Relaxed structures from a DFT study of these cases:
- (cyclopentadienyl)tris(dimethylamido)hafnium adsorbed on α-cristobalite SiO2(101) with 4.9 Cl per nm²
- the reaction Cl* + HfCp(NMe2)3 → NMe2* + Hf(C5H5)Cl(NMe2)2 (HfCp(NMe2)3 = (cyclopentadienyl)tris(dimethylamido)hafnium) on α-cristobalite SiO2(101) with 4.9 Cl per nm²

They can include metastable forms and reference structures, such as a clean host or a free molecule. Learned potentials proposed many of the starting structures, and made any amorphous part.

A molecule (C9ClH17HfN2), relaxed in r2SCAN+rVV10:
30
C9ClH17HfN2
Cl -1.305 -2.744 0.306
Hf -0.194 -0.675 -0.161
C -0.158 -0.937 -2.628
C 0.271 0.383 -2.353
C 1.521 0.302 -1.696
C 1.875 -1.068 -1.591
C 0.84 -1.831 -2.164
H -1.085 -1.219 -3.105
H -0.27 1.289 -2.58
H 2.101 1.14 -1.339
H 2.766 -1.46 -1.125
H 0.79 -2.908 -2.204
C -1.579 1.939 0.944
N -1.623 0.721 0.168
C -2.823 0.638 -0.639
H -1.617 2.832 0.301
H -2.432 2.003 1.635
H -0.661 1.986 1.53
H -2.843 -0.291 -1.219
H -3.726 0.637 -0.012
H -2.907 1.48 -1.344
C 2.482 -0.013 1.573
N 1.091 -0.314 1.341
C 0.375 -0.49 2.602
H 3.012 0.131 0.633
H 2.594 0.904 2.169
H 2.981 -0.821 2.127
H 0.429 0.417 3.219
H -0.687 -0.702 2.429
H 0.783 -1.327 3.181

A slab (C11Cl8H31HfN3O56Si32), relaxed in r2SCAN+rVV10 with the first 40 atoms held:
142
Lattice="12.8567 0 0 -2.0524 12.6918 0 0 0 30" pbc="T T F"
H 7.08 2.814 6
H 3.353 5.987 6
H -0.375 9.16 6
H 8.755 12.333 6
H 1.73 0.184 6.474
H 10.859 3.357 6.474
H 7.132 6.53 6.474
H 3.405 9.703 6.474
O 5.86 1.102 7.332
O 2.133 4.275 7.332
O 11.262 7.448 7.332
O 7.535 10.621 7.332
Si 6.589 2.542 7.355
Si 2.862 5.715 7.355
Si -0.866 8.888 7.355
Si 8.264 12.061 7.355
Si 2.254 0.295 7.843
O 9.267 0.518 7.774
Si 11.383 3.467 7.843
O 5.539 3.691 7.774
Si 7.656 6.64 7.843
O 1.812 6.864 7.774
Si 3.929 9.813 7.843
O 10.941 10.037 7.774
O 0 2.816 7.898
O 9.129 5.989 7.898
O 5.402 9.162 7.898
O 1.675 12.335 7.898
Si 5.232 0.017 8.345
O 2.383 1.84 8.29
Si 1.505 3.19 8.345
O 11.512 5.013 8.29
Si 10.634 6.363 8.345
O 7.785 8.186 8.29
Si 6.907 9.536 8.345
O 4.058 11.358 8.29
O 7.806 2.577 8.414
O 4.078 5.75 8.414
O 0.351 8.923 8.414
O 9.481 12.096 8.414
Si 9.103 1.719 8.843
Si 5.376 4.892 8.842
Si 1.649 8.065 8.845
Si 10.778 11.237 8.843
O 10.407 2.674 8.865
O 6.68 5.848 8.865
O 2.954 9.019 8.865
O -0.775 12.192 8.865
O 5.274 0.667 9.826
O 1.549 3.807 9.837
O 10.658 6.99 9.835
O 6.934 10.157 9.837
O 8.904 1.117 10.325
O 5.178 4.288 10.323
O 1.449 7.476 10.332
O 10.576 10.63 10.324
Si 4.762 0.385 11.329
Si 1.038 3.565 11.347
O 1.992 11.629 11.308
O 0.283 2.14 11.4
O 9.438 5.309 11.415
Si 10.17 6.746 11.353
O 5.726 8.473 11.428
Si 6.448 9.913 11.356
O 0.01 4.743 11.737
O 11.031 0.613 11.81
Si 9.559 1.28 11.793
O 3.711 1.527 11.774
O 7.316 3.793 11.8
Si 5.837 4.444 11.79
O 3.588 6.979 11.797
Si 2.111 7.633 11.8
O 9.131 7.903 11.782
O -0.137 10.142 11.791
Si -1.612 10.798 11.787
O 5.403 11.067 11.777
O 9.716 2.836 12.194
O 5.979 5.998 12.202
O 2.254 9.188 12.217
O -1.468 12.358 12.175
Si 12.518 0.976 12.323
Si 8.797 4.152 12.331
Si 5.069 7.319 12.339
Si 1.351 10.52 12.288
O 5.998 0.439 12.367
O 2.281 3.614 12.377
O 11.429 6.822 12.36
O 7.707 9.999 12.363
O 8.597 0.529 12.842
Si 3.566 2.747 12.829
O 4.885 3.671 12.831
Si -0.155 5.939 12.815
Si 8.978 9.123 12.832
Si 5.235 12.282 12.832
O 1.168 6.859 12.851
O 10.302 10.039 12.85
Cl 1.308 11.259 14.166
Cl 12.465 1.553 14.261
Cl 8.718 4.737 14.267
Cl 4.979 7.894 14.276
Cl 3.316 2.066 14.708
Cl -0.455 5.184 14.654
Cl 8.671 8.435 14.704
Cl 4.97 11.586 14.705
H -0.116 8.524 14.807
H 2.374 4.964 15.522
C -0.514 8.609 15.834
H 2.14 8.764 15.761
H 11.397 8.072 15.863
H -0.726 9.679 15.995
H 1.014 3.09 16.509
H 2.637 6.413 16.499
H 10.291 6.358 16.524
C 2.511 5.329 16.553
C 1.656 8.858 16.747
N 0.42 8.096 16.809
H 3.453 4.9 16.928
H 1.47 9.932 16.907
H 11.189 4.015 17.434
N 1.391 4.97 17.405
C 1.26 3.534 17.486
C 10.64 6.165 17.527
H 2.362 8.522 17.507
H 2.202 3.069 17.816
C 11.109 4.925 18.008
Hf 0.271 6.518 18.122
H 0.484 3.247 18.196
H 10.435 8.147 18.525
C 10.711 7.104 18.584
C 11.473 5.092 19.365
N 1.527 7.174 19.585
H 2.875 5.58 19.682
C 11.221 6.439 19.723
H 0.381 8.931 19.757
H 11.883 4.333 20.015
C 2.656 6.513 20.2
H 3.556 7.147 20.166
C 1.225 8.429 20.242
H 2.08 9.12 20.201
H 11.402 6.882 20.691
H 2.47 6.283 21.261
H 0.968 8.292 21.304
